ZrS$_2$ (#164) (1T polytype, in shear on (0001) along [-1100], other stresses relaxed) was studied in r2SCAN+rVV10 (remark: the indices depend on the axes' setting, which may be turned 180° about c from the usual one), where its gap between the layers (at 0% shear strain) equals 2.973 Å, its gap between the layers (at 1.4% shear strain) equals 2.975 Å, its gap between the layers (at 3.5% shear strain) equals 2.989 Å, its gap between the layers (at 7% shear strain) equals 3.035 Å, its gap between the layers (at 10.5% shear strain) equals 3.107 Å and its gap between the layers (at 12.2% shear strain) equals 3.149 Å.
Sb$_2$Te$_3$ (#166) (tetradymite structure, in tension along [0001], other stresses relaxed) was studied in r2SCAN+rVV10, where its gap between the layers (at 0% tensile strain) equals 2.976 Å, its gap between the layers (at 1% tensile strain) equals 3.052 Å, its gap between the layers (at 2.5% tensile strain) equals 3.172 Å, its gap between the layers (at 5% tensile strain) equals 3.385 Å, its gap between the layers (at 7.5% tensile strain) equals 3.617 Å and its gap between the layers (at 8.8% tensile strain) equals 3.737 Å.